- ZnTiSc2N in No. 10, gallium replacing zinc, 1 in every 6 substituted: HSE06 hybrid DFT density of states within about 0.4 eV of the Fermi level 0.359 states/eV per atom
- BiIn in No. 129, phosphorus replacing bismuth, 1 in every 16 substituted: r2SCAN meta-GGA (remark: doubtful: it relaxed to a cell whose proportions differ from the given one's by over 8%) density of states within about 0.4 eV of the Fermi level 0.298 states/eV per atom
- LaIrO4 in P21/c: r2SCAN meta-GGA density of states within about 0.4 eV of the Fermi level 0.637 states/eV per atom
- Al3Zn9Mo2 in No. 164, neutral molybdenum monovacancy, supercell of 42 atoms: DFT (PBEsol) density of states within about 0.4 eV of the Fermi level 0.292 states/eV per atom
- Ga2Mg in No. 227: r2SCAN meta-GGA density of states within about 0.4 eV of the Fermi level 0.413 states/eV per atom
- Ta2NiSi2 in C2/m: BEEF-vdW density of states within about 0.4 eV of the Fermi level 0.300 states/eV per atom
- SnSi4C3Ge2 in No. 156, neutral silicon antisite on the carbon site (next to 3 Si and 1 Sn), supercell of 30 atoms: r2SCAN meta-GGA density of states within about 0.4 eV of the Fermi level 0.135 states/eV per atom
- ZrTaW4 in P63mc: BLYP density of states within about 0.4 eV of the Fermi level 0.662 states/eV per atom
- Al4Ba in No. 139, cadmium replacing aluminum (5-fold site), (001)-oriented, in-plane biaxial strain of -1.5%, 1 of 20 sites doped: r²SCAN+D4 density of states within about 0.4 eV of the Fermi level 0.243 states/eV per atom
- PdAl2 in Fm-3m, Pt substituting for Pd, 12.5% Pt: DFT (PBEsol) density of states within about 0.4 eV of the Fermi level 0.393 states/eV per atom
- D022 Al3Ti: HSE06 hybrid DFT density of states within about 0.4 eV of the Fermi level 0.332 states/eV per atom
- MnTi4Zr in No. 12, tantalum replacing zirconium, 16.7% Ta substitution: HSE06 hybrid DFT density of states within about 0.4 eV of the Fermi level 0.555 states/eV per atom
- Pt4Co3Fe in No. 139, iridium replacing cobalt (next to 4 Co and 8 Pt), 1 in every 12 substituted: r2SCAN meta-GGA density of states within about 0.4 eV of the Fermi level 0.676 states/eV per atom, spin polarisation near the Fermi level -47.24 %, largest spin moment on one atom 3.323 μB
- AlPdMg5 in No. 123, copper replacing magnesium (14-fold site), 1 in every 20 substituted: BEEF-vdW density of states within about 0.4 eV of the Fermi level 0.346 states/eV per atom
- Ni3IrSi4 in No. 146: AM05 density of states within about 0.4 eV of the Fermi level 0.296 states/eV per atom
- CdFe2Mn2Ta in No. 5: DFT (PBEsol) density of states within about 0.4 eV of the Fermi level 0.957 states/eV per atom, spin polarisation near the Fermi level 22.49 %, largest spin moment on one atom 1.446 μB, energy of mixing from TaFe4Cd and TaMn4Cd in the F-43m structure 7.433 meV/atom
- Ti8CO4 in No. 115, hydrogen replacing oxygen (site 2 of 3), 1 in every 8 substituted: r2SCAN meta-GGA (remark: doubtful: the average over energy may be far from the value at the Fermi level itself, and can even change the other way) density of states within about 0.4 eV of the Fermi level 0.642 states/eV per atom
- Au4ScCa3 in No. 123, silver replacing gold (14-fold site), 1 in every 16 substituted: DFT (PBEsol) density of states within about 0.4 eV of the Fermi level 0.597 states/eV per atom
- Fe3Sn4 in C2/m, neutral Sn interstitial, 28-atom cell: SCAN+rVV10 density of states within about 0.4 eV of the Fermi level 0.475 states/eV per atom, spin polarisation near the Fermi level -4.09 %, net spin moment of the cell 1.535 μB, largest spin moment on one atom 2.462 μB
- NiIrSe4 in No. 12, chlorine replacing selenium (next to 2 Ir and 1 Ni), 1 in every 24 substituted: BEEF-vdW density of states within about 0.4 eV of the Fermi level 0.504 states/eV per atom
- Ni4ScLa in No. 216: r²SCAN+rVV10 density of states within about 0.4 eV of the Fermi level 0.646 states/eV per atom
- Al8Fe4Nd in No. 139, neutral aluminum monovacancy (14-fold site), supercell of 26 atoms: rMS-RPBEl density of states within about 0.4 eV of the Fermi level 0.616 states/eV per atom, spin polarisation near the Fermi level -19.04 %, net spin moment of the cell 19.25 μB, largest spin moment on one atom 2.775 μB
- PtRhMo2 in No. 123, neutral molybdenum antisite on the platinum site, supercell of 32 atoms: r²SCAN+SOC density of states within about 0.4 eV of the Fermi level 0.680 states/eV per atom
- SnPd9Hf2 in No. 123, silver replacing palladium (site 1 of 4), 1 in every 18 substituted: r²SCAN+SOC density of states within about 0.4 eV of the Fermi level 0.254 states/eV per atom
- V5KS8 in No. 12: r2SCAN meta-GGA density of states within about 0.4 eV of the Fermi level 0.372 states/eV per atom, spin polarisation near the Fermi level 95.44 %, largest spin moment on one atom 1.856 μB
- BiIn2O5 in No. 15: BEEF-vdW (remark: doubtful: the cell's symmetry or starting geometry may have kept it from a lower structure) density of states within about 0.4 eV of the Fermi level 0.261 states/eV per atom
- SnW2TaS8, chlorine replacing sulfur (next to 3 W) in a sheet, 1 in every 32 substituted: r2SCAN meta-GGA density of states within about 0.4 eV of the Fermi level 0.263 states/eV per atom
- Pt5S2Se6Te2 in No. 8: HSE06+D3(BJ) density of states within about 0.4 eV of the Fermi level 0.163 states/eV per atom
- PtCo2Y5 in No. 69, neutral platinum monovacancy, supercell of 32 atoms: DFT (PBEsol) density of states within about 0.4 eV of the Fermi level 1.036 states/eV per atom
- PtPd9Au2 in P4/mmm, neutral Pd vacancy (site 3 of 4), 24-atom cell: TM density of states within about 0.4 eV of the Fermi level 1.487 states/eV per atom
- NiNbBaAs2 in No. 119, bismuth replacing arsenic, 1 in every 10 substituted: BLYP density of states within about 0.4 eV of the Fermi level 0.717 states/eV per atom
- InPd14Mg in No. 123, neutral palladium monovacancy (site 4 of 5), supercell of 32 atoms: r2SCAN meta-GGA density of states within about 0.4 eV of the Fermi level 1.086 states/eV per atom